Calculated properties

* MgCr$_{3}$VS$_{8}$ (space group R3m): r²SCAN elastic constant C$_{11}$ 114 GPa, elastic constant C$_{12}$ 49.1 GPa, elastic constant C$_{13}$ 38.2 GPa, elastic constant C$_{33}$ 114 GPa, elastic constant C$_{44}$ 29.0 GPa, elastic constant C$_{14}$ 7.9 GPa
* Ca$_{2}$LaMg$_{9}$ (space group R$\bar{3}$m): r²SCAN elastic constant C$_{11}$ 63.5 GPa, elastic constant C$_{12}$ 23.0 GPa, elastic constant C$_{13}$ 18.2 GPa, elastic constant C$_{33}$ 71.7 GPa, elastic constant C$_{44}$ 24.5 GPa, elastic constant C$_{14}$ 4.1 GPa
* Pd$_{13}$Cu$_{2}$ (space group P$\bar{1}$): r²SCAN elastic constant C$_{45}$ 21.2 GPa, elastic constant C$_{46}$ -0.1 GPa, elastic constant C$_{56}$ 0.6 GPa
* TiNbTe4 (space group P2/m): r2SCAN+rVV10 elastic constant C$_{46}$ 0.0 GPa
* BaSnOS (space group Pbcm): r2SCAN+rVV10 elastic constant C$_{11}$ 43.5 GPa, elastic constant C$_{12}$ 25.1 GPa, elastic constant C$_{13}$ 9.5 GPa, elastic constant C$_{22}$ 56.3 GPa, elastic constant C$_{23}$ 5.7 GPa, elastic constant C$_{33}$ 77.7 GPa
* B2 TiNi (space group Pm$\bar{3}$m): r²SCAN elastic constant C$_{11}$ 203 GPa, elastic constant C$_{12}$ 160 GPa, elastic constant C$_{44}$ 47.2 GPa [experiment: C11 = 180 GPa (B2), C12 = 150 GPa (B2), C44 = 40 GPa (B2)]
* ordered Mg$_{0.25}$Cd$_{0.25}$Zn$_{0.5}$Te (space group I$\bar{4}$2m): r2SCAN+rVV10 elastic constant C$_{11}$ 59.3 GPa, elastic constant C$_{12}$ 38.0 GPa, elastic constant C$_{13}$ 38.4 GPa, elastic constant C$_{33}$ 63.5 GPa, elastic constant C$_{44}$ 23.5 GPa, elastic constant C$_{66}$ 25.5 GPa
* C$_{12}$H$_{16}$CuN$_{2}$O$_{8}$ (space group P$\bar{1}$): r2SCAN+rVV10 elastic constant C$_{24}$ 1.2 GPa, elastic constant C$_{25}$ 4.3 GPa, elastic constant C$_{26}$ -3.1 GPa, elastic constant C$_{34}$ -2.2 GPa, elastic constant C$_{35}$ 36.7 GPa, elastic constant C$_{36}$ -4.5 GPa
* BaAgInSe3 (space group P21/m): r2SCAN+rVV10 elastic constant C$_{46}$ 0.9 GPa
* Y$_{3}$Ir$_{2}$Si$_{2}$ (space group Cmcm): r²SCAN elastic constant C$_{11}$ 234 GPa, elastic constant C$_{12}$ 82.1 GPa, elastic constant C$_{13}$ 103 GPa, elastic constant C$_{22}$ 193 GPa, elastic constant C$_{23}$ 81.6 GPa, elastic constant C$_{33}$ 185 GPa
* SrNF (space group C2/m): r²SCAN elastic constant C$_{44}$ 35.9 GPa, elastic constant C$_{55}$ 48.2 GPa, elastic constant C$_{66}$ 31.1 GPa, elastic constant C$_{15}$ -17.2 GPa, elastic constant C$_{25}$ 2.5 GPa, elastic constant C$_{35}$ -4.1 GPa
* HfNb$_{3}$ (space group Immm): r²SCAN elastic constant C$_{11}$ 226 GPa, elastic constant C$_{12}$ 118 GPa, elastic constant C$_{13}$ 110 GPa, elastic constant C$_{22}$ 201 GPa, elastic constant C$_{23}$ 127 GPa, elastic constant C$_{33}$ 221 GPa
* CsCl-type GdAu: r²SCAN elastic constant C$_{11}$ 129 GPa, elastic constant C$_{12}$ 69.7 GPa, elastic constant C$_{44}$ 33.0 GPa
* ZnP$_{2}$S$_{6}$ (space group C2/c): r²SCAN elastic constant C$_{11}$ 56.2 GPa, elastic constant C$_{12}$ 16.8 GPa, elastic constant C$_{13}$ 16.5 GPa, elastic constant C$_{22}$ 41.1 GPa, elastic constant C$_{23}$ 22.8 GPa, elastic constant C$_{33}$ 49.5 GPa
* Y$_{5}$Se$_{5}$S$_{2}$ (space group C2/m): r2SCAN+rVV10 elastic constant C$_{11}$ 120 GPa, elastic constant C$_{12}$ 53.9 GPa, elastic constant C$_{13}$ 52.7 GPa, elastic constant C$_{22}$ 138 GPa, elastic constant C$_{23}$ 43.5 GPa, elastic constant C$_{33}$ 126 GPa
* ScNi (space group Pm-3m): r²SCAN elastic constant C$_{11}$ 179 GPa, elastic constant C$_{12}$ 85.9 GPa, elastic constant C$_{44}$ 50.3 GPa
* Sr$_{3}$AgO$_{4}$ (space group P4/mmm): r²SCAN elastic constant C$_{11}$ 160 GPa, elastic constant C$_{12}$ 67.8 GPa, elastic constant C$_{13}$ 51.7 GPa, elastic constant C$_{33}$ 189 GPa, elastic constant C$_{44}$ 43.1 GPa, elastic constant C$_{66}$ 62.1 GPa
* α-HgCrO$_{4}$: r²SCAN elastic constant C$_{11}$ 55.8 GPa, elastic constant C$_{12}$ 32.3 GPa, elastic constant C$_{13}$ 17.8 GPa, elastic constant C$_{22}$ 45.7 GPa, elastic constant C$_{23}$ 10.5 GPa, elastic constant C$_{33}$ 44.6 GPa
* V5Al4 (space group I4/mmm): r²SCAN elastic constant C$_{11}$ 204 GPa, elastic constant C$_{12}$ 77.1 GPa, elastic constant C$_{13}$ 105 GPa, elastic constant C$_{33}$ 181 GPa, elastic constant C$_{44}$ 135 GPa, elastic constant C$_{66}$ 83.8 GPa
* YbBeF4 (space group P21/c): r²SCAN elastic constant C$_{46}$ -7.1 GPa
* Au$_{2}$Be (space group I4/mmm): r²SCAN elastic constant C$_{11}$ 213 GPa, elastic constant C$_{12}$ 129 GPa, elastic constant C$_{13}$ 137 GPa, elastic constant C$_{33}$ 157 GPa, elastic constant C$_{44}$ 36.5 GPa, elastic constant C$_{66}$ 25.3 GPa
* C$_{16}$H$_{16}$CdN$_{6}$O$_{8}$ (space group P$\bar{1}$): r2SCAN+rVV10 elastic constant C$_{45}$ 0.2 GPa, elastic constant C$_{46}$ 3.4 GPa, elastic constant C$_{56}$ 1.8 GPa
* Ag$_{3}$GeSe$_{2}$S$_{2}$ (space group C2): r²SCAN elastic constant C$_{46}$ -0.7 GPa
* HfAgAu$_{2}$ (space group Pmmn): r²SCAN elastic constant C$_{11}$ 252 GPa, elastic constant C$_{12}$ 114 GPa, elastic constant C$_{13}$ 100 GPa, elastic constant C$_{22}$ 187 GPa, elastic constant C$_{23}$ 141 GPa, elastic constant C$_{33}$ 255 GPa
* CaMn$_{4}$Ga$_{8}$ (space group I4/mmm): r²SCAN elastic constant C$_{11}$ 147 GPa, elastic constant C$_{12}$ 39.5 GPa, elastic constant C$_{13}$ 33.0 GPa, elastic constant C$_{33}$ 122 GPa, elastic constant C$_{44}$ 45.0 GPa, elastic constant C$_{66}$ 40.5 GPa
* C$_{14}$H$_{9}$LaN$_{2}$O$_{10}$ (space group P$\bar{1}$): r2SCAN+rVV10 elastic constant C$_{11}$ 26.0 GPa, elastic constant C$_{12}$ 25.8 GPa, elastic constant C$_{13}$ 27.7 GPa, elastic constant C$_{22}$ 89.4 GPa, elastic constant C$_{23}$ 37.2 GPa, elastic constant C$_{33}$ 93.8 GPa
* Ca$_{5}$AgAl$_{2}$ (space group I4/mcm): r²SCAN elastic constant C$_{11}$ 44.2 GPa, elastic constant C$_{12}$ 20.7 GPa, elastic constant C$_{13}$ 25.6 GPa, elastic constant C$_{33}$ 30.7 GPa, elastic constant C$_{44}$ 14.9 GPa, elastic constant C$_{66}$ 23.9 GPa
* La$_{2}$NiPdO$_{6}$ (space group C2/m): r2SCAN+U (remark: elastically unstable) elastic constant C$_{44}$ 47.9 GPa, elastic constant C$_{55}$ 79.9 GPa, elastic constant C$_{66}$ 18.8 GPa, elastic constant C$_{15}$ -9.6 GPa, elastic constant C$_{25}$ -25.8 GPa, elastic constant C$_{35}$ -14.8 GPa
* SnSb (space group I4mm): r2SCAN+rVV10 elastic constant C$_{11}$ 119 GPa, elastic constant C$_{12}$ 51.2 GPa, elastic constant C$_{13}$ 19.3 GPa, elastic constant C$_{33}$ 64.2 GPa, elastic constant C$_{44}$ 16.0 GPa, elastic constant C$_{66}$ 57.7 GPa
* KV(SO$_{4}$)$_{2}$ (space group C2/m): r2SCAN+U elastic constant C$_{44}$ 18.7 GPa, elastic constant C$_{55}$ 16.9 GPa, elastic constant C$_{66}$ 29.6 GPa, elastic constant C$_{15}$ -7.7 GPa, elastic constant C$_{25}$ -5.3 GPa, elastic constant C$_{35}$ -5.4 GPa
* ordered Na$_{0.5}$Li$_{0.5}$O (space group P6$_{3}$/mmc): r²SCAN elastic constant C$_{11}$ 137 GPa, elastic constant C$_{12}$ 40.3 GPa, elastic constant C$_{13}$ 29.3 GPa, elastic constant C$_{33}$ 150 GPa, elastic constant C$_{44}$ 36.3 GPa
* Ca$_{2}$Ni$_{2}$Zn$_{3}$ (space group C2/m): r²SCAN elastic constant C$_{46}$ 5.2 GPa